First-principles data

PBEsol run on Hf1 O4 V1 (I4_1md, tetragonal) (remark: doubtful: the cell and its end members may not have kept one structure) finished: VO2–HfO2 mixing energy (P42/mnm endmembers as reference) = 72.77 meV per atom
AM05 run on Hf3 O8 V1 (Immm, orthorhombic) (remark: doubtful: it includes the strain energy of another functional's geometry) finished: VO2–HfO2 mixing energy (P42/mnm endmembers as reference) = 70.17 meV per atom
HSE06 run on Hf1 O8 V3 (Immm, orthorhombic) (remark: doubtful: the cell and its end members may not have kept one structure) finished: VO2–HfO2 mixing energy (P42/mnm endmembers as reference) = 2.203 meV per atom